Computed values

With r²SCAN, we obtain for BaPbHfNbO<sub>6</sub> (F-43m, #216) (remark: doubtful: the cell and its end members may not have kept one structure) an energy of mixing ΔE<sub>mix</sub> (reference states: Ba<sub>2</sub>HfNbO<sub>6</sub> and Pb<sub>2</sub>HfNbO<sub>6</sub>, both in space group Fm-3m) of 1.679 meV/atom.